DFT results

| Compound | Case | Method | Remark | net spin within the atom's Voronoi cell [electrons] |
|---|---|---|---|---|
| baddeleyite-type HfO₂ | complex of Zr substituting for Hf and In substituting for Hf, charge 0, spin 1/2, about C1 symmetry, nucleus: Hf with 7 O at 2.07 to 2.18 Å, 2.07 Å from the atom with the most spin | DD-PBE0 on HSE06 geometries | - | -0.017 |
| 3C-CSi | Fe substituting for Si, 3C polytype, charge 0, spin 2, about C3v symmetry, nucleus: Fe with 4 C at 1.97 to 1.99 Å, part of the defect and with the most spin | PBEsol on HSE06 geometries | may be spin-contaminated | 2.977 |